The neutral hydrogen interstitial (Hᵢ) in Rb₂CdZn₂O₄ in C2/m (36-atom cell, chemical potentials of the pure elements) was studied in MACE-MPA-0 (machine-learned potential), where its E_form equals -0.36 eV.